Computed values

Calculations on the gallium–vacancy pair in Ge (germanium) (ground-state configuration in each charge state) with DD-r2SCAN yield a relaxation volume (charge 0) of -11.6 Å³, a slope of the formation energy with tensile biaxial strain in the (001) plane (charge 0, minimum over orientations) of 50 meV/%, a slope of the formation energy with tensile biaxial strain in the (001) plane (charge 0, maximum over orientations) of 108 meV/%, a slope of the formation energy with tensile strain under uniaxial stress along [110] (charge 0, minimum over orientations) of 12 meV/% and a slope of the formation energy with tensile strain under uniaxial stress along [110] (charge 0, maximum over orientations) of 86 meV/%.